Computed values

| Compound | Symmetry | Case | Method | Result | lab value |
|---|---|---|---|---|---|
| Al6C3N2 | R-3m | Sn substituting for Al (next to 1 C and 3 N), 1 in 24 | r²SCAN | lattice parameter a 3.275 angstrom; length of lattice vector c 40.33 angstrom; average nearest-neighbor distance at the 4-coordinate dopant site 2.115 angstrom; per-atom volume change ΔV/V0 1.325 % | - |
| pyrite-type PdSe2 | - | substitutional Pb impurity at the Pd site (Pb_Pd), on 1 of 8 sublattice sites | r²SCAN | lattice parameter a 6.357 angstrom; average nearest-neighbor distance at the 6-coordinate dopant site 2.979 angstrom; per-atom volume change ΔV/V0 5.906 % | - |
| cubic Hf3N4 | - | substitutional Zn impurity at the Hf site (Zn_Hf), doped with 4.17% zinc | r²SCAN | lattice parameter a 6.707 angstrom; average nearest-neighbor distance at the 8-coordinate dopant site 2.381 angstrom; per-atom volume change ΔV/V0 -0.019 % | - |
| HfZrTa2Ge2 | I4mm | Nb substituting for Ta, 1 in 10 | r²SCAN | lattice parameter a 3.862 angstrom; length of lattice vector c 14.82 angstrom; average nearest-neighbor distance at the 8-coordinate dopant site 2.757 angstrom; per-atom volume change ΔV/V0 0.018 % | - |
| NbAg2LiSe4 | #111 | - | r²SCAN | lattice parameter a 6.125 angstrom; length of lattice vector c 6.369 angstrom | - |
| Zn2AgZr | #123 | substitutional W impurity at the Zr site (W_Zr), on 1 of 8 sublattice sites | r²SCAN | lattice parameter a 3.034 angstrom; length of lattice vector c 7.228 angstrom; average nearest-neighbor distance at the 14-coordinate dopant site 2.985 angstrom; per-atom volume change ΔV/V0 -1.508 % | - |
| CuRhTi | #107 | - | r²SCAN | lattice parameter a 3.159 angstrom; length of lattice vector c 8.268 angstrom; ρ_calc 8.627 g/cm3; mean nearest-neighbour distance 2.603 angstrom; separation of the closest pair of atoms 2.590 angstrom | - |
| Al3Cr | #194 | - | GGA-PBEsol | lattice parameter a 5.413 angstrom; length of lattice vector c 4.537 angstrom; ρ_calc 3.835 g/cm3; mean nearest-neighbour distance 2.673 angstrom; separation of the closest pair of atoms 2.662 angstrom | - |
| ordered TaW0.75Mo0.25 | #47 | substitutional Nb impurity at the Ta site (Nb_Ta) (next to 4 Mo and 4 W), on 1 of 16 sublattice sites | r²SCAN | lattice parameter a 3.225 angstrom; cell parameter along the b axis 4.575 angstrom; length of lattice vector c 9.089 angstrom; average nearest-neighbor distance at the 8-coordinate dopant site 2.792 angstrom; per-atom volume change ΔV/V0 0.016 % | - |
| V2AgNaO4F4 | #13 | - | r²SCAN | lattice parameter a 10.25 angstrom; cell parameter along the b axis 5.841 angstrom; length of lattice vector c 4.944 angstrom | - |
| double perovskite La2MgGeO6 | - | substitutional Ca impurity at the La site (Ca_La), on 1 of 8 sublattice sites | r²SCAN | lattice parameter a 5.517 angstrom; length of lattice vector c 13.29 angstrom; average nearest-neighbor distance at the 3-coordinate dopant site 2.414 angstrom; per-atom volume change ΔV/V0 -0.472 % | - |
| GaLiS2 | #122 | - | HSE | lattice parameter a 5.566 angstrom; length of lattice vector c 10.31 angstrom; ρ_calc 2.928 g/cm3; average distance between S and its 4 nearest neighbours 2.354 angstrom | GaLiS2 (Pna21): density = 2.94 g/cm³ (calculated X-ray density) |
| Al5RhTi | #123 | - | r²SCAN | lattice parameter a 4.120 angstrom; length of lattice vector c 6.587 angstrom | - |
| Heusler InAg2Ce | - | - | GGA-PBEsol | lattice parameter a 7.003 angstrom | a = 7.108 Å (L21 type (Heusler)) |
| chalcopyrite-type FeAgS2 | - | - | r²SCAN | lattice parameter a 5.654 angstrom; length of lattice vector c 10.40 angstrom | a = 5.64, c = 10.34 Å (lenaite, tetragonal) |
| ordered W1.5Mo1.5Pt | #99 | substitutional Pd impurity at the Pt site (Pd_Pt) (next to 4 Mo and 8 W), on 1 of 8 sublattice sites | r²SCAN | lattice parameter a 3.953 angstrom; length of lattice vector c 7.923 angstrom; average nearest-neighbor distance at the 12-coordinate dopant site 2.796 angstrom; per-atom volume change ΔV/V0 -0.068 % | - |